SrPbLaFeO6 (space group P2_1); r2SCAN+U; formation energy: -2.4 eV per atom
AuSb4P5 (space group P1); r2SCAN+rVV10; formation energy: 0.0 eV per atom
Cu3SiO5 (space group Pmn2_1); r²SCAN; formation energy: -1.4 eV per atom
TaN2 (space group Pcca); r²SCAN; formation energy: -0.3 eV per atom
Sr2Mo2O5 (space group C2/c); r²SCAN; formation energy: -2.5 eV per atom
BaSr2As2 (space group P-3m1); r²SCAN; formation energy: -1.4 eV per atom
Ta3Fe2Si (space group C2); r²SCAN; formation energy: -0.3 eV per atom
MoMn2C (space group Pnma); r²SCAN; formation energy: 0.0 eV per atom
LaSc2Ge3 (space group P-1); r²SCAN; formation energy: -0.8 eV per atom
GeSe3S (space group P1); r2SCAN+rVV10; formation energy: -0.1 eV per atom
ordered In0.4Al0.6N (space group Pna2_1); r²SCAN; formation energy: -1.0 eV per atom
TiFeBe4 (space group P-6m2); r²SCAN; formation energy: -0.1 eV per atom
Hf3V2C2 (space group I4/mmm); GGA-PBEsol; formation energy: -0.5 eV per atom
NbCuSi (space group P4/nmm), non-spin-polarized; r2SCAN+rVV10; formation energy: -0.5 eV per atom
ZrCr2 (space group I4_1/amd); r²SCAN; formation energy: 0.1 eV per atom
Y2AgIn2 (space group P2_1/m); r²SCAN; formation energy: -0.5 eV per atom
Sr2CrRuO6 (space group P4/mcc); r2SCAN+U; formation energy: -2.4 eV per atom
TaNF2 (space group P2_1/c); r2SCAN+rVV10; formation energy: -2.6 eV per atom
BaYNiO4 (space group Pmmm); r2SCAN+U; formation energy: -2.6 eV per atom
VMoC (space group I4_1md); r²SCAN; formation energy: -0.2 eV per atom
LiGeSe (space group C2/c); r2SCAN+rVV10; formation energy: -0.7 eV per atom
Sr3P2 (space group Pnma), non-spin-polarized; r²SCAN; formation energy: -1.3 eV per atom [lab value: Sr3P2 (phase not stated): formation enthalpy = -152 kcal/mol (298 K)]
LiLuO2 (space group Pnma); r²SCAN; formation energy: -3.2 eV per atom
Al6ON3 (space group P3m1); r²SCAN; formation energy: -1.5 eV per atom